## RbCrVCl<sub>6</sub> (P312, no. 149)
v2-sregTM results
highest spin moment of any atom: 3.041 μB

## C8H24Cl2CuN4O8 (P-1)
r²SCAN+rVV10 results
highest spin moment of any atom: 0.600 μB

## Mn<sub>3</sub>FeSn<sub>2</sub>F<sub>12</sub> (C2, no. 5)
r²SCAN+rVV10 results
highest spin moment of any atom: 4.389 μB

## CuFeBr2I2 (P1), +1% biaxial strain in the (010) plane
SCAN0 results
highest spin moment of any atom: 3.978 μB

## LiLa<sub>2</sub>FeO<sub>6</sub> (R-3, no. 148)
PBEsol+SOC results
remark: not the ground state
highest spin moment of any atom: 2.280 μB
maximum on-site orbital magnetic moment (absolute value): 0.001 μB

## C<sub>4</sub>H<sub>12</sub>CuN<sub>2</sub>O<sub>6</sub> (C2/c, no. 15)
rVV10 results
highest spin moment of any atom: 0.608 μB

## UPt<sub>2</sub>P<sub>2</sub> (P4/nmm, no. 129)
PBEsol results
highest spin moment of any atom: 2.159 μB

## BaPbMnO4 (I4mm)
PBEsol+SOC results
highest spin moment of any atom: 2.538 μB
maximum on-site orbital magnetic moment (absolute value): 0.025 μB

## Co2Ga2Se5 (P-3m1), at 4.5 GPa
HSE06+SOC results
highest spin moment of any atom: 1.343 μB
maximum on-site orbital magnetic moment (absolute value): 0.130 μB

## Ag<sub>2</sub>FeCuP<sub>2</sub>O<sub>8</sub> (P-4, no. 81), under uniaxial strain of +3% in the [001] direction
r²SCAN+rVV10 results
highest spin moment of any atom: 3.629 μB

## Li<sub>2</sub>FeBr<sub>5</sub> (Cm, no. 8)
r2SCAN results
highest spin moment of any atom: 3.857 μB

## CuCr<sub>5</sub>Se<sub>8</sub> (F-43m, no. 216), +1.2% (001) biaxial strain
HSE06 results
highest spin moment of any atom: 3.527 μB